DFT results

The band of the Si-H stretch of SiH bonded to Ge and two Si (one mode per cell) at the reacting site after the step Si2H6(g) → Si2H5* + H* (at the two atoms of one dimer (bare Si and bare Ge)) on Si(001)-2×1 with adsorbed H on all spectator sites (2.4 nm² cell) was studied in r²SCAN+rVV10 (remark: not checked against measurements; this method's intensities are noisy on Si and Ge, and weak ones by twofold or more; the product may have lower forms), where its infrared intensity (per cell, field normal to the surface) equals 13 km/mol. The band of the skeletal bend at Si bonded to C and three O (mixed with the skeletal bend at C bonded to two C and Si; skeletal bend at CH bonded to two C; one mode per cell) at the reacting site after the step O-H* + SiPh(OMe)3 → O-SiPh(OMe)2* + MeOH on OH-terminated α-cristobalite SiO<sub>2</sub>(101) with 4.9 single Si-OH groups per nm² (1.6 nm² cell) was studied in DFT-PBEsol (remark: not checked against measurements; the product may have lower forms), where its infrared intensity (per cell, field normal to the surface) equals 0.6 km/mol. The band of the rock of NH2 bonded to N (mixed with the bend of NH bonded to Mo and N; one mode per cell) at the reacting site after the step N-MoF5* + N2H4 → N-MoF4(NHNH2)* + HF (earlier: MoF6 binds at N-H and loses F as HF; one surface proton had also moved) on (0001) face of beta-Si<sub>3</sub>N<sub>4</sub> carrying 6.0 NH<sub>2</sub> sites and 6.0 NH sites per nm² (1.5 nm² cell) was studied in DFT-PBEsol (remark: not checked against measurements; the product may have lower forms; rough, from few k-points), where its infrared intensity (per cell, summed over both in-plane directions) equals 2.5 km/mol. Within rev-vdW-DF2, the band of the O-H stretch of hydrogen-bonded OH bonded to two Hf (3 modes per cell) on hydroxylated monoclinic HfO2(-111), with 2.3 terminal OH, 2.3 bridging OH and 2.3 H2O per nm² (1.3 nm² cell) (remark: not checked against measurements) is found to have an infrared intensity (per cell, field normal to the surface) of 43 km/mol. The band of the O-H stretch of OH bonded to two Al (the lower in wavenumber of 2 such; 2 modes per cell) at the reacting site before the step O-H* + HfCl4 → O-HfCl3* + HCl on hydroxylated α-Al<sub>2</sub>O<sub>3</sub>(0001) surface with 15.3 bridging OH groups per nm² (1.4 nm² cell) was studied in rev-vdW-DF2 (remark: not checked against measurements), where its infrared intensity (per cell, field normal to the surface) equals 13 km/mol.